## ordered In$_{0.75}$Ga$_{0.25}$As$_{0.75}$Sb$_{0.25}$ (Pmm2)
MACE-MPA-0 (machine-learned potential) results
lowest ω$_{opt}$(Γ) (< 0 if imaginary): 41.26 cm⁻¹

## Cs$_2$AuBr (P4/mmm), lattice parameters set to Cs$_2$AuCl values
BEEF-vdW results
lowest ω$_{opt}$(Γ) (< 0 if imaginary): 38.58 cm⁻¹

## BAl$_3$N$_3$P (Amm2)
DFT-PBEsol results
lowest ω$_{opt}$(Γ) (< 0 if imaginary): 180.2 cm⁻¹

## CsGeF$_3$ (R3c)
DFT-PBEsol results
lowest ω$_{opt}$(Γ) (< 0 if imaginary): 46.33 cm⁻¹
average high-frequency dielectric constant: 2.546
isotropically averaged refractive index n(λ → ∞): 1.596
birefringence (n$_e$ − n$_o$): 0.010

## ordered In$_{0.5}$Al$_{0.5}$As$_{0.75}$P$_{0.25}$ (Pmm2)
DFT-r2SCAN results
lowest ω$_{opt}$(Γ) (< 0 if imaginary): 55.48 cm⁻¹
mean phonon thermal conductivity κ$_{ph}$ at a temperature of 300 K: 23.07 W/(m K)
average lattice thermal conductivity of the isotopically pure crystal at 300 K: 23.12 W/(m K)

## skippenite (Bi$_2$Se$_2$Te), (0001) in-plane biaxial strain of +1.5%
DFT (LDA) results
lowest ω$_{opt}$(Γ) (< 0 if imaginary): 45.65 cm⁻¹

## AgSbTe (C2/m)
DFT-PBEsol results
lowest ω$_{opt}$(Γ) (< 0 if imaginary): 42.33 cm⁻¹

## Ti$_2$Hg (I4/mmm)
DFT-HSE06 results
lowest ω$_{opt}$(Γ) (< 0 if imaginary): 90.16 cm⁻¹

## antiperovskite La$_3$InO (Pm$\bar{3}$m)
DFT-HSE06 results
lowest ω$_{opt}$(Γ) (< 0 if imaginary): 87.70 cm⁻¹

## LaAg$_2$Al$_2$ (I4/mmm), at 6 GPa
DFT (LDA) results
lowest ω$_{opt}$(Γ) (< 0 if imaginary): 72.21 cm⁻¹

## Y$_3$NbO$_7$ (Cmcm)
DFT-PBEsol results
lowest ω$_{opt}$(Γ) (< 0 if imaginary): -98.20 cm⁻¹
average high-frequency dielectric constant: 4.993
isotropically averaged refractive index n(λ → ∞): 2.234

## high-pressure clinoenstatite (magnesium metasilicate) (C2/c), -2.25% biaxial strain parallel to (001), zero out-of-plane strain
DFT-PBEsol results
lowest ω$_{opt}$(Γ) (< 0 if imaginary): 160.6 cm⁻¹

## SnGe5C2 (R3m)
PET-OMAD-S (machine-learned potential) results
lowest ω$_{opt}$(Γ) (< 0 if imaginary): 45.50 cm⁻¹

## Ni3Pd (I4/mmm)
EAM (force field) results
lowest ω$_{opt}$(Γ) (< 0 if imaginary): 161.2 cm⁻¹

## NiAs-type niobium monosulfide (P6$_3$/mmc)
BLYP results
lowest ω$_{opt}$(Γ) (< 0 if imaginary): 131.8 cm⁻¹

## Nb$_2$V$_3$Ni (R$\bar{3}$m)
DFT-PBEsol results
lowest ω$_{opt}$(Γ) (< 0 if imaginary): 140.0 cm⁻¹

## HgCdC4N4S4 (I-4)
DFT-r2SCAN results
lowest ω$_{opt}$(Γ) (< 0 if imaginary): 28.90 cm⁻¹
average high-frequency dielectric constant: 3.424
isotropically averaged refractive index n(λ → ∞): 1.850
birefringence (n$_e$ − n$_o$): -0.208
experimental value: refractive index = 1.97 (at 633 nm, in the basal plane, 300 K)

## Ga2B4As3Bi3 (P3m1)
DFT-r2SCAN results
lowest ω$_{opt}$(Γ) (< 0 if imaginary): 40.45 cm⁻¹

## Sn$_5$C$_3$Ge$_2$ (I$\bar{4}$m2)
DFT-r2SCAN results
lowest ω$_{opt}$(Γ) (< 0 if imaginary): 41.69 cm⁻¹

## V$_3$S$_2$ (I4/mmm), at 6 GPa
r2SCAN+D3(BJ) results
lowest ω$_{opt}$(Γ) (< 0 if imaginary): 109.0 cm⁻¹

## ordered Mg$_{1.5}$Zn$_{0.5}$SiO$_4$ (Cm), uniaxial strain ∥ [001]: +2%
MACE-MPA-0 (machine-learned potential) results
lowest ω$_{opt}$(Γ) (< 0 if imaginary): 71.93 cm⁻¹

## Cs$_2$BaMgI$_2$Br$_4$ (I4/mmm)
MACE-MPA-0+D3(BJ) (machine-learned potential) results
lowest ω$_{opt}$(Γ) (< 0 if imaginary): -32.42 cm⁻¹

## HfTa2NbC4 (Pmm2)
DFT-PBEsol results
lowest ω$_{opt}$(Γ) (< 0 if imaginary): 106.7 cm⁻¹
electron-phonon coupling constant λ: 0.686
electron mean free path at 300 K: 4.811 nm

## CdHg$_5$S$_2$Se$_4$ (P1), (001) in-plane biaxial strain of -0.5%
DFT-r2SCAN results
lowest ω$_{opt}$(Γ) (< 0 if imaginary): 18.76 cm⁻¹